Computed values

Zr4AsN3 in Pm-3m | PET-OMAD-S (machine-learned potential) (remark: doubtful: the cell and its end members may not have kept one structure) | energy of mixing from ZrN and ZrAs in the Fm-3m structure: 468.9 meV/atom